Computed values

Task: estimate the r2SCAN meta-GGA result for a Zn atom (bonded to 4 O; 2.49 Å from the defect) at interstitial H (charge -1; as a hydroxyl; nearest metals Zn at 2.4 Å, Zn at 2.5 Å, Zn at 2.7 Å, Zn at 2.8 Å and Zn at 2.8 Å) in amorphous In-Zn-O with In:Zn = 1:5 (remark: such values missed their lab check; a learned potential made the glass; it may ionize in a larger cell; metals trap two of the electrons, and in HSE06 such forms are almost never as stable as charge +1).
Answer: quadrupole coupling C_Q of ⁶⁷Zn -15.1 MHz and field-gradient asymmetry η 0.27

Task: estimate the r2SCAN with semicore states result for a Zn atom (bonded to 4 O at 1.95 to 2.02 Å) in amorphous In-Zn-O with In:Zn = 1:2 (sample 5, generated by quenching, no defect introduced) (remark: such values missed their lab check; a learned potential made the glass).
Answer: quadrupole coupling C_Q of ⁶⁷Zn -12.1 MHz